First-principles data

Task: estimate the HSE06 result for the rubidium copper chloride RbCu2Cl3 (space group Cmc2_1, orthorhombic).
Answer: net magnetization 0.00 μ_B/atom

Q: What does r2SCANh give for sodium tetrathiotantalate (space group P-42_1c, tetragonal)?
A: The net magnetization is 0.00 μ_B/atom.

In the lab, CuFe2O4 (spinel, Fd-3m) shows a saturation moment per atom of 0.186 μB (0 K).
Q: What does r2SCAN give for copper ferrite (space group Cm, monoclinic)?
A: The net magnetization is 0.71 μ_B/atom.

Task: estimate the rev-vdW-DF2 result for FeOCl-type zirconium nitride chloride.
Answer: net magnetization 0.00 μ_B/atom

Q: What does HSE06 give for yttrium oxytelluride (space group I4/mmm, tetragonal)?
A: The net magnetization is 0.00 μ_B/atom.

Q: What does PBE give for the tungsten iron boride WFeB (space group Pnma, orthorhombic)?
A: The net magnetization is 0.00 μ_B/atom.

Task: estimate the r2SCAN result for intermetallic LuRh3Tl2 (space group P-3m1, trigonal).
Answer: net magnetization 0.00 μ_B/atom

Q: What does r2SCAN give for the magnesium manganese nickel phosphide MgMn2NiP2 (space group P-4m2, tetragonal)?
A: The net magnetization is 0.00 μ_B/atom.